{"formula": "Mg-doped wurtzite ZnO with Mg on 66.7% of cation sites", "case": "(0001) epitaxial film, -2% biaxial strain, alloy modeled by one Mg32Zn16O48 SQS, polarization reversal of 48 formula units along the lowest path found without constraints", "xc": "r2SCAN+rVV10", "remark": "not checked against measurements", "transition-state energy for polarization switching, relative to the initial polar state [meV per formula unit]": 69.0}
{"formula": "amorphous multicomponent oxide with In, Ga and Zn cations in a mole ratio of 1:2:1", "case": "Ga atom (with a share of the trapped electrons; neighbours O at 1.88, 2.01 and 2.04 Å; nearest metal Ga at 2.52 Å; 1.55 Å from the defect) at an O vacancy (charge 0; the missing O was bonded to 3 Ga; nearest metals Ga at 1.5 Å, Ga at 1.7 Å, Ga at 2.6 Å, Ga at 3.4 Å and Zn at 3.4 Å)", "xc": "r2SCAN meta-GGA", "remark": "not checked against measurements; a learned potential made the glass; with the core hole its sign may differ", "Ga 1s XPS binding energy shift (initial-state approximation) referenced to the mean of all Ga sites in the defect-free film [eV]": 0.43, "initial-state gallium 1s core-electron binding energy minus that of the same atom without the defect [eV]": 0.12}